interstitial O near the interface of amorphous Al2O3 on amorphous In3GaZn2O8, 2.9 Å into the amorphous Al2O3 from interface 2, bonded to 2 Al + 1 In at charge +2, bonded to 2 Al + 1 Zn at charge -2 by hybrid DFT (HSE06) (remark: one site in one model; a metastable level; the defect moves or rebonds away from this site; its depth differs with its charge; this method missed its lab check) => (0/-1) charge transition level above the a-In$_{3}$GaZn$_{2}$O$_{8}$ VBM 2.05 eV, E$_{C}$ − E$_{t}$ (0/-1, a-In$_{3}$GaZn$_{2}$O$_{8}$) 0.21 eV, (0/-1) charge transition level above the a-Al$_{2}$O$_{3}$ VBM 2.52 eV, E$_{C}$ − E$_{t}$ (0/-1, a-Al$_{2}$O$_{3}$) 2.91 eV
substitutional carbon (C_O) with additional hydrogen near the a-HfO$_{2}$/a-In$_{3}$GaZn$_{2}$O$_{8}$ heterointerface, 0.5 Å into the a-In$_{3}$GaZn$_{2}$O$_{8}$ from interface 1 by HISS (remark: one site in one model; the glass itself may hold the carrier; the passivant doesn't stay bonded at the defect; includes a wider rearrangement of the stack; the same calculation in HSE06 missed its lab check) => (+3/-1) charge transition level above the a-In$_{3}$GaZn$_{2}$O$_{8}$ VBM 2.98 eV